Calculated properties

crystal & symmetry & system & functional & ionization potential (IP) [eV] \\
\hline
ZnHgSSe & P3m1 & (11-20) surface, 8.3 Å film & DFT (PBE) & 5.86 \\